formula  symmetry  functional  remark  electron effective mass [m_e]
RbLiMgO2  C2/m, No. 12  r2SCAN+D3(BJ)-ATM  -  0.42
GaAl4As5  I-4, No. 82  TASK  doubtful  0.32
CdHg2SnTe4  I-4, No. 82  HSE  -  0.24
Mg5Se2Te3  I-4m2, No. 119  GGA-PBEsol  -  0.18
Na2HgSiS4  I-42m, No. 121  MS1  -  0.27
Ga2AlP2As  Imm2, No. 44  LMBJ  doubtful  0.42
Sc2O2BrI  P4mm  rev-vdW-DF2  doubtful  3.68
CaMg2P2  P-3m1  GGA-PBEsol  -  0.39
CaPb4Se2S3  C2/m, No. 12  GGA-PBEsol  doubtful  0.22
CsBeBr2Cl  Cmc2_1, No. 36  PBEsol+D3(BJ)  -  0.37
YNbSe4  I4_1/a, No. 88  WC  -  0.98
MgCdSSe  P6_3mc, No. 186  BEEF-vdW  -  0.16